- monoclinic HfO2 [P21/c], S on O's site next to interstitial H, charge +1, at a 3-fold site of O, C1 symmetry: PBEsol at r²SCAN's lattice H-O bond distance at the defect site 0.993 angstrom, d(H···O) from the defect H to the closest acceptor it faces 1.835 angstrom
- B4 ZnO, H_{i}–Mg_{Zn}, charge state +1, Cs symmetry: HSE06 at r²SCAN's lattice H-O bond distance at the defect site 0.959 angstrom, d(H···O) from the defect H to the closest acceptor it faces 2.603 angstrom, average Mg–O bond length over 4 bonds to the defect Mg 1.960 angstrom
- α-Al2O3 [R-3c, no. 167], H_{i}–Mg_{Al}, C1 geometry, q = +2: PBEsol at r²SCAN's lattice H-O bond distance at the defect site 1.020 angstrom, d(H···O) from the defect H to the closest acceptor it faces 1.626 angstrom
- low quartz (SiO2), H_{i}–Zr_{Si}, C1 geometry, q = +1: PBEsol at r²SCAN's lattice H-O bond distance at the defect site 1.022 angstrom, d(H···O) from the defect H to the closest acceptor it faces 1.746 angstrom